Calculated properties

When NaZnNb₃O₉ in P3c1 is calculated with HSE06 hybrid DFT, the calculated band gap is 4.36 eV.

When Na₂HgSnS₄ in I4̄ is calculated with G0W0 with spin-orbit coupling, the calculated band gap is 3.03 eV.

We ran HSE06 hybrid DFT on AgLuTe₂ in P4̄2₁m and found that its calculated band gap is 1.44 eV.

We ran DD-r2SCANH with spin-orbit coupling on Sr₂BiTaO₆ in P2₁/c and found that its calculated band gap is 3.45 eV.

We ran HSE06 hybrid DFT on La₄AsP₃ in Pm3̄m and found that its calculated band gap is 0.08 eV.

We ran HSE06 hybrid DFT on KCN in Pmmn and found that its calculated band gap is 6.89 eV.

When Ga₂Se₅ in P1̄ is calculated with HSE06 hybrid DFT, the calculated band gap is 2.27 eV.

We ran HSE06 hybrid DFT on AuCrSe4 in P2/m and found that its calculated band gap is 0.57 eV.

We ran HSE06 hybrid DFT on SbAsTe₂I₂ in P3m1 and found that its calculated band gap is 1.05 eV.

When Na₄MoO₅ in I4 is calculated with G0W0 with spin-orbit coupling, the calculated band gap is 5.40 eV.

When InAlP₂S₈ in P222 is calculated with HSE06 hybrid DFT, the calculated band gap is 3.56 eV.

When Tl2MgHfS4 in I-42m is calculated with HSE06 hybrid DFT, the calculated band gap is 1.91 eV.